Calculated properties

MoReS4 in R3m, at 6 GPa
functional: optB88-vdW
DOS near E$_F$ (about ±0.2 eV): 0.678 states/eV per atom

ordered NaMg$_{0.5}$Hg$_{0.5}$ in P6$_3$/mmc, hexagonal
functional: RPBE
DOS near E$_F$ (about ±0.2 eV): 0.505 states/eV per atom
Voigt–Reuss–Hill shear modulus: 5.99 GPa
isotropic Young's modulus in the Voigt–Reuss–Hill (VRH) scheme: 16.01 GPa
elastic stiffness c11: 26.90 GPa
elastic stiffness c12: 18.60 GPa
elastic stiffness c13: 8.93 GPa

InHf$_3$N$_4$ in Pm$\bar{3}$m, cubic
functional: LDA
DOS near E$_F$ (about ±0.2 eV): 0.315 states/eV per atom

CuSn in P4/nmm, tetragonal
functional: PBEsol
DOS near E$_F$ (about ±0.2 eV): 0.412 states/eV per atom
⟨v$_F$⟩: 9.271 10⁵ m/s